Calculated properties

Task: estimate the r²SCAN+rVV10 result for the etch step (*Si)2(*SiH)Si(NH2) + H2O(g) → (*Si)2Si(NH2)(OH) + *SiH2 (H2O breaking the Si-Si dimer bond) on Si(100)-(2×1), with one H on each dimer atom (1.18 nm² cell).
Answer: Si-O distance at the transition state (a bond that the reaction forms) 1.95 Å, Si-H distance at the transition state (a bond that the reaction forms) 2.22 Å, oxygen–hydrogen separation in the transition state for the bond that breaks 1.00 angstrom, TS bond distance of the Si–Si bond cleaved in the reaction 3.12 angstrom and TS imaginary frequency (lower bound) 233 cm⁻¹

Q: What does r²SCAN+rVV10 give for the etch step (*O)2(*S)SiF + H2O(g) → (*O)2SiF(OH) + *SH (H2O breaking the Si-S back bond; S in place of one of the site's O neighbours) on (101)-oriented α-cristobalite SiO2 with 4.9 single surface silanol groups per square nanometer (A_cell = 1.63 nm²)?
A: The Si-O distance at the transition state (a bond that the reaction forms) is 1.76 Å, the S-H distance at the transition state (a bond that the reaction forms) is 1.54 Å, the oxygen–hydrogen separation in the transition state for the bond that breaks is 1.31 angstrom, the silicon–sulfur separation in the transition state for the bond that breaks is 2.43 angstrom and the TS imaginary frequency (lower bound) is 958 cm⁻¹.

Task: estimate the r²SCAN+rVV10 result for the reaction SiH3Me → SiH2Me* + H* (SiH3Me = methylsilane) on OH-terminated amorphous Al2O3 (7.2 OH nm⁻²) (in-plane cell area 1.11 nm²) (remark: one patch of a glass that a learned potential made; the slab has a lower form).
Answer: dTS(Si–O) of the bond formed in the reaction 1.91 angstrom, dTS(H–Al) of the bond formed in the reaction 1.73 angstrom, Si–H separation at the saddle point for the bond that breaks 1.70 angstrom and lower limit of the transition-state imaginary frequency 111 cm⁻¹